crystal & method & remark & result \\
\hline
largely disordered La3Ni/a-Al2O3 stack, interfacial oxygen 4.5 nm⁻² & r2SCAN with HSE06 band edges & a learned potential made the glass; doubtful & p-type Schottky barrier height 5.338 eV \\
F-43m InAs (110)/Fm-3m CsH (100) interface & r2SCAN+rVV10 with HSE06 band edges & - & valence band offset (InAs relative to CsH) 0.36 eV; conduction band offset (InAs relative to CsH) -2.57 eV \\
YTaO4 (010)/Ir (001) interface & r2SCAN+rVV10 & - & vertical distance across the interface 1.99 angstrom \\
amorphous Al0.6Be0.4O1.3 on GaN & r2SCAN with hybrid band edges & a learned potential made the glass; this method failed a lab check: barrier for electrons & electron tunneling barrier 2.689 eV \\
LaPd5/β-Ga2O3 (100) & r2SCAN with HSE06 band edges & this method failed its lab check & n-type Schottky barrier height 0.40 eV; p-type Schottky barrier height 3.79 eV \\
P63/mmc C (0001)/F-43m GaSb (110) interface & r2SCAN+rVV10 & - & minimum interfacial distance 3.69 angstrom; interface dipole (ID) -0.19 eV \\
P63/mmc Ti2GaN (0001) contact on P63/mmc CaIn2P2 (0001) & r2SCAN+rVV10 with HSE06 band edges & this method failed a lab check: a barrier's change between two metals on one substrate & n-type Schottky barrier height 1.20 eV; p-type Schottky barrier height -0.06 eV \\
crystalline W3MoN4/a-Al2O3 stack & r2SCAN with HSE06 band edges & a learned potential made the glass; doubtful & p-type Schottky barrier height 3.035 eV \\
P-62m Pd2Si (11-21)/P3121 Te (10-10) interface & r2SCAN+rVV10 & this method failed a lab check: work of separation & work of separation 1.04 J m⁻² \\
Y2Au/c-BN (110) & r2SCAN & - & areal energy density of the interface 2.09 J m⁻² \\
PdSn/GaN (0001) & r2SCAN with HSE06 band edges & this method failed its lab check & n-type Schottky barrier height 1.01 eV; p-type Schottky barrier height 2.14 eV \\
Nb3Ga/a-HfO2 stack & r2SCAN & a learned potential made the glass & metal work function after separation from the dielectric 3.977 eV; unrelaxed W_sep 2.292 J m⁻² \\
interface of Y0.5La0.5ScO3 with LaSc0.5Al0.5O3, (001) orientation, at the in-plane lattice constant of Y0.5La0.5ScO3 & a dielectric-dependent hybrid with spin–orbit coupling & this method failed a lab check: barrier for electrons & conduction band offset (LaSc0.5Al0.5O3 relative to Y0.5La0.5ScO3) -0.049 eV \\
F-43m GaSb(110) on R-3m RbYS2(10-14) & r2SCAN+rVV10 & - & work of separation 0.39 J m⁻²; minimum interfacial distance 2.45 angstrom; interface dipole (ID) 1.37 eV \\
I-4 BAsO4(100) on I4/mmm Sr4P2O(001) & r2SCAN+rVV10 with HSE06 band edges & - & valence band offset (BAsO4 relative to Sr4P2O) -4.46 eV; conduction band offset (BAsO4 relative to Sr4P2O) 0.38 eV \\
Ir/N-terminated diamond (001) & r2SCAN & - & areal energy density of the interface 5.25 J m⁻² \\
F-43m BN(110) on monolayer HfS2 & r2SCAN+rVV10 & this method missed its lab check & out-of-plane static dielectric constant of the film material (bulk value) 6.94; bulk high-frequency dielectric constant of the film material along the film normal 4.47 \\
Fm-3m YH2 (111)/Fm-3m SrF2 (111) interface & r2SCAN+rVV10 & this method failed a lab check: work of separation & work of separation 0.38 J m⁻² \\
interface of Ga0.25Al0.75N with AlN, (0001) orientation, at the in-plane lattice constant of Ga0.25Al0.75N & HSE06 with spin–orbit coupling & - & conduction band offset (AlN relative to Ga0.25Al0.75N) 0.458 eV; calculated bandgap of Ga0.25Al0.75N 4.920 eV; calculated bandgap of AlN 5.496 eV \\
R-3m SrZrN2 (10-14)/Pnma BaCu2S2 (001) interface & r2SCAN+rVV10 with HSE06 band edges & - & valence band offset (SrZrN2 relative to BaCu2S2) -0.81 eV; conduction band offset (SrZrN2 relative to BaCu2S2) -1.70 eV \\
crystalline V3TaN4/a-Al2O3 stack, interfacial oxygen 2 nm⁻² & r2SCAN & a learned potential made the glass; this method failed its lab check & EWF 4.511 eV \\
YGa/ZnO (0001) & r2SCAN with HSE06 band edges & this method failed its lab check & n-type Schottky barrier height -0.48 eV; p-type Schottky barrier height 2.98 eV \\
interface of Al0.875In0.125As with Ga0.5625In0.4375P, (001) orientation, at the in-plane lattice constant of GaAs & HSE06 with spin–orbit coupling & - & conduction band offset (Ga0.5625In0.4375P relative to Al0.875In0.125As) 0.033 eV; valence band offset (Al0.875In0.125As relative to Ga0.5625In0.4375P) 0.053 eV; calculated bandgap of Al0.875In0.125As 1.869 eV; calculated bandgap of Ga0.5625In0.4375P 1.955 eV \\
Ag3In/GaAs (110) & r2SCAN with HSE06 band edges & this method failed its lab check & n-type Schottky barrier height 0.83 eV; p-type Schottky barrier height 0.40 eV \\